Calculated properties

With r²SCAN+rVV10, we obtain for a film of Fe (110) (Im-3m) on CaCO₃ (10-11) (R-3c) (remark: this method failed a lab check: work of separation) a work of separation of 0.737 J/m².
Calculations on a film of GaSb (110) (F-43m) on CdZnTe₂ (112) (P-4m2) [zincblende (110)] with r²SCAN+rVV10 yield a work of separation of 1.00 J/m², a d_min (film–substrate) of 2.63 Å and an interface dipole barrier of -0.0367 eV.